Calculated properties

We ran DFT-r2SCAN on triclinic Sr16Ru15O48 (space group P-1, No. 2) and found that its nearest-neighbour Ru–O distance is 1.83 Å and its nearest-neighbour Sr–O distance is 2.47 Å. We ran r2SCAN+rVV10 on rhombohedral ordered PbSe0.25S0.75 (space group R-3m, No. 166) and found that its nearest-neighbour Pb–S distance is 2.98 Å and its nearest-neighbour Pb–Se distance is 3.05 Å. When monoclinic Nd4Mg7Ge6 (space group C2/m, No. 12) is calculated with DFT-r2SCAN, the nearest-neighbour Mg–Ge distance is 2.60 Å and the nearest-neighbour Nd–Ge distance is 3.09 Å. We ran DFT-r2SCAN on tetragonal Ca2PtAu3Al4 (space group P-4m2, No. 115) and found that its nearest-neighbour Au–Al distance is 2.52 Å, its nearest-neighbour Pt–Al distance is 2.52 Å and its nearest-neighbour Ca–Au distance is 3.31 Å. We ran r2SCAN+rVV10 on NaGaPaCl6 (space group P-31c) and found that its nearest-neighbour Pa–Cl distance is 2.65 Å, its nearest-neighbour Na–Cl distance is 2.77 Å and its nearest-neighbour Ga–Cl distance is 2.97 Å. We ran r2SCAN+rVV10 on orthorhombic NiHfSnS3 (space group Cmcm, No. 63) and found that its nearest-neighbour Ni–S distance is 2.25 Å, its nearest-neighbour Hf–S distance is 2.51 Å and its nearest-neighbour Ni–Sn distance is 2.68 Å. We ran DFT-r2SCAN on orthorhombic Rh2SiAs (space group Pmn2_1, No. 31) and found that its nearest-neighbour Rh–Si distance is 2.39 Å and its nearest-neighbour Rh–As distance is 2.44 Å. We ran DFT-r2SCAN on orthorhombic U2PtSi3 (space group Pmm2, No. 25) and found that its shortest Si–Si bond length is 2.32 Å, its nearest-neighbour Pt–Si distance is 2.37 Å and its nearest-neighbour U–Si distance is 3.06 Å. When orthorhombic TlAuThTe3 (space group Cmcm, No. 63) is calculated with r2SCAN+rVV10, the nearest-neighbour Au–Te distance is 2.77 Å, the nearest-neighbour Th–Te distance is 3.12 Å and the nearest-neighbour Tl–Te distance is 3.47 Å. We ran DFT-r2SCAN on tetragonal TmZnSn2 (space group P4/nmm, No. 129) and found that its nearest-neighbour Zn–Sn distance is 2.79 Å, its shortest Sn–Sn bond length is 3.04 Å and its nearest-neighbour Tm–Sn distance is 3.11 Å. When tetragonal K3PdH5 (space group P4/mbm, No. 127) is calculated with DFT-r2SCAN, the nearest-neighbour Pd–H distance is 1.64 Å and the nearest-neighbour K–H distance is 2.69 Å. We ran DFT-r2SCAN on orthorhombic Ca2Ag4In3 (space group Cmce, No. 64) and found that its nearest-neighbour Ag–In distance is 2.80 Å and its nearest-neighbour Ca–Ag distance is 3.19 Å. We ran DFT-r2SCAN on orthorhombic LaZn2Sb2 (space group Cmcm, No. 63) and found that its shortest Zn–Zn bond length is 2.58 Å, its nearest-neighbour Zn–Sb distance is 2.88 Å, its shortest Sb–Sb bond length is 3.03 Å and its nearest-neighbour La–Sb distance is 3.26 Å. We ran DFT-r2SCAN on monoclinic Pb2(IO3)(PO4) (space group P2_1/c, No. 14) and found that its nearest-neighbour P–O distance is 1.54 Å, its nearest-neighbour I–O distance is 1.82 Å and its nearest-neighbour Pb–O distance is 2.47 Å. We ran DFT-r2SCAN on hexagonal RhAl6Si2 (space group P-62m, No. 189) and found that its nearest-neighbour Al–Si distance is 2.51 Å and its nearest-neighbour Rh–Al distance is 2.52 Å. We ran DFT-r2SCAN on orthorhombic Ti2Rh5Ir (space group Amm2, No. 38) and found that its nearest-neighbour Rh–Ir distance is 2.68 Å, its shortest Rh–Rh bond length is 2.68 Å, its nearest-neighbour Ti–Rh distance is 2.68 Å and its nearest-neighbour Ti–Ir distance is 2.69 Å. We ran DFT-r2SCAN on rhombohedral Ca2LaNi9 (space group R-3m, No. 166) and found that its shortest Ni–Ni bond length is 2.43 Å, its nearest-neighbour La–Ni distance is 2.88 Å and its nearest-neighbour Ca–Ni distance is 2.89 Å. We ran DFT-r2SCAN on orthorhombic Mn2Ir (space group Pnma, No. 62) and found that its nearest-neighbour Mn–Ir distance is 2.60 Å and its shortest Mn–Mn bond length is 2.65 Å. We ran DFT-r2SCAN on monoclinic Pt2As (space group C2/m, No. 12) and found that its nearest-neighbour Pt–As distance is 2.42 Å. We ran DFT-r2SCAN on monoclinic CaZn11Ga (space group C2/m, No. 12) and found that its shortest Zn–Zn bond length is 2.54 Å, its nearest-neighbour Zn–Ga distance is 2.59 Å and its nearest-neighbour Ca–Zn distance is 3.14 Å. When hexagonal HfCrAs (space group P-62m, No. 189) is calculated with DFT-r2SCAN, the nearest-neighbour Cr–As distance is 2.50 Å and the nearest-neighbour Hf–As distance is 2.76 Å. We ran DFT-r2SCAN on hexagonal Ag2Au7 (space group P-62m, No. 189) and found that its nearest-neighbour Ag–Au distance is 2.77 Å and its shortest Au–Au bond length is 2.85 Å. We ran r2SCAN+rVV10 on rhombohedral KIn2NpI6 (space group R3, No. 146) and found that its nearest-neighbour Np–I distance is 3.10 Å, its nearest-neighbour K–I distance is 3.41 Å and its nearest-neighbour In–I distance is 3.42 Å. When rhombohedral ZrHTeCl (space group R3m, No. 160) is calculated with r2SCAN+rVV10, the nearest-neighbour Zr–H distance is 2.10 Å, the nearest-neighbour Zr–Cl distance is 2.71 Å and the nearest-neighbour H–Te distance is 2.88 Å. We ran DFT-r2SCAN on Ta2Nb2Mo3 (space group R-3m) and found that its shortest Mo–Mo bond length is 2.77 Å, its nearest-neighbour Nb–Mo distance is 2.78 Å and its nearest-neighbour Ta–Mo distance is 2.78 Å. When C13H14N2O5S (space group P-1) is calculated with r2SCAN+rVV10, the nearest-neighbour C–S distance is 1.68 Å. When W3GaAl3Ge2 (space group C2) is calculated with DFT-r2SCAN, the nearest-neighbour Ga–Al distance is 2.59 Å, the nearest-neighbour W–Ge distance is 2.61 Å and the nearest-neighbour Al–Ge distance is 2.62 Å. We ran r2SCAN+U on cubic Fr3MoF6 (space group Fm-3m, No. 225) and found that its nearest-neighbour Mo–F distance is 2.06 Å and its nearest-neighbour Fr–F distance is 2.86 Å. When trigonal ordered YPd2In0.5Al0.5 (space group P-3m1, No. 164) is calculated with DFT-r2SCAN, the nearest-neighbour Pd–Al distance is 2.66 Å, the nearest-neighbour Pd–In distance is 2.70 Å and the nearest-neighbour Y–Pd distance is 2.93 Å. We ran r2SCAN+rVV10 on rhombohedral Tl3La3HfS8 (space group R-3m, No. 166) and found that its nearest-neighbour Hf–S distance is 2.59 Å, its nearest-neighbour La–S distance is 2.85 Å and its nearest-neighbour Tl–S distance is 3.21 Å. We ran r2SCAN+rVV10 on monoclinic YCuMgTe3 (space group P2_1/m, No. 11) and found that its shortest Cu–Cu bond length is 2.56 Å, its nearest-neighbour Cu–Te distance is 2.63 Å, its nearest-neighbour Mg–Te distance is 2.92 Å and its nearest-neighbour Y–Te distance is 3.07 Å. We ran DFT-r2SCAN on orthorhombic Sr3Cu (space group Pnma, No. 62) and found that its nearest-neighbour Sr–Cu distance is 3.13 Å.